crystal & method & remark & result \\
\hline
a-Y0.7Ti0.3O1.65 gate dielectric on GaN & r2SCAN with hybrid band edges & a learned potential made the glass & valence band offset ΔE_v (positive if lower in Y0.7Ti0.3O1.65) 1.06 eV \\
HfPt on amorphous SiO2 & r2SCAN with HSE06 band edges & a learned potential made the glass; doubtful & φ_Bp 5.23 eV \\
AlBe deposited on a-HfO2 & r2SCAN with HSE06 band edges & a learned potential made the glass; doubtful & φ_Bp 4.34 eV \\
Bi2Se3(0001) (R-3m) covered by TiRu(111) (Pm-3m) & r2SCAN+rVV10 with HSE06 band edges & this method failed a lab check: a barrier's change between two metals on one substrate & φ_Bp 1.27 eV \\